compound & case & method & remark & activation barrier relative to the adsorbed state [eV] & ΔE_TS (relative to the separated reactants) [eV] & overall barrier height, max(E_j − E_i) for state j after state i [eV] \\
\hline
amorphous SiO2 with 1.4 free OH groups per square nanometre & ligand transfer O* + GeF4 → O-GeF3* + F*, which hands F to a top Si atom (originally bonded to 4 O), surface unit cell of 1.45 nm² & ωB97M-V//r2SCAN+rVV10 & not checked against measurements; a higher saddle may lie on the way; one patch of a glass that a learned potential made; the saddle covers only a later part of the step; the site is in a strained three-membered ring; the surface is metastable, as it has a lower form & 0.56 & -0.06 & 0.56 \\